GeSiO4 in Cmmm, +1% biaxial strain in the (100) plane by DFT-PBE → lowest zone-center optical phonon frequency (negative if imaginary) 188.8 cm-1, average ε_∞ 4.020
tetragonal GaInN2 in No. 115, (001)-plane biaxial strain: -2% by DFT-PBEsol → lowest zone-center optical phonon frequency (negative if imaginary) 141.3 cm-1
dhcp Al in No. 194, under biaxial strain of +3% in the (0001) plane, other dimensions fixed by DFT-PBEsol → lowest zone-center optical phonon frequency (negative if imaginary) 77.20 cm-1
tetragonal Ag2Se in No. 139 by DFT-PBEsol → lowest zone-center optical phonon frequency (negative if imaginary) 70.63 cm-1
trigonal Li5NaP2 in No. 156, (0001)-plane biaxial strain: +1% by DFT-PBEsol → lowest zone-center optical phonon frequency (negative if imaginary) 112.2 cm-1, average ε_∞ 6.931, direction-averaged n(0) 2.633
orthorhombic Al2GaAsSb2 in No. 44, pressurized to 4.5 GPa by DFT-PBEsol → lowest zone-center optical phonon frequency (negative if imaginary) 50.81 cm-1
tetragonal RuHfSr2O6 in No. 87 by MACE-MPA-0 (machine-learned potential) → lowest zone-center optical phonon frequency (negative if imaginary) -36.13 cm-1
orthorhombic AlGaB2N4 in No. 38, +2% strain applied along the [100] axis by DFT-PBEsol → lowest zone-center optical phonon frequency (negative if imaginary) 198.6 cm-1, average ε_∞ 5.171, direction-averaged n(0) 2.274
orthorhombic NbCd2 in No. 70 by PET-OMat-S (machine-learned potential) → lowest zone-center optical phonon frequency (negative if imaginary) -74.41 cm-1
tetragonal Pd2Lu in No. 139 by DFT-PBE → lowest zone-center optical phonon frequency (negative if imaginary) 104.2 cm-1
monoclinic ZnMg2Cl6 in No. 12 by PBE+D3(BJ) → lowest zone-center optical phonon frequency (negative if imaginary) 72.96 cm-1, average ε_∞ 3.096, direction-averaged n(0) 1.760
spinel CdAl2S4 in Fd-3m by DFT-PBEsol → lowest zone-center optical phonon frequency (negative if imaginary) 96.40 cm-1, average ε_∞ 6.490, direction-averaged n(0) 2.547, birefringence (n_e − n_o) 0.000
monoclinic Cu3NiPt2 in No. 8 by EAM (force field) → lowest zone-center optical phonon frequency (negative if imaginary) 53.33 cm-1
rhombohedral GaSbSe2Te in No. 160 by PET-OMat-S+D3(BJ) (machine-learned potential) → lowest zone-center optical phonon frequency (negative if imaginary) 43.36 cm-1
trigonal SnMgO2 in No. 156, in the unit cell of MgZnO2 by PET-OMat-S (machine-learned potential) → lowest zone-center optical phonon frequency (negative if imaginary) 94.66 cm-1
MoS2, sheet, +1% uniaxial strain in its plane, at right angles to a shortest lattice vector by SevenNet-l3i5 (machine-learned potential) → lowest zone-center optical phonon frequency (negative if imaginary) 244.6 cm-1